Calculated properties

We ran rev-vdW-DF2 on the band of the antisymmetric Si-O stretch of O bonded to two Si (one mode per cell) at the reacting site before the step O-SiMe3* + ZnEt2 → O-ZnEt* + SiMe3Et (earlier: SiMe3(NMe2) binds at O-H and loses NMe2 as HNMe2) on α-cristobalite SiO2(101) slab bearing 4.9 single silanols (≡Si-OH) per square nanometer of surface (supercell cross-section 1.6 nm²) and found that its average length of the stretching bonds is 1.640 angstrom.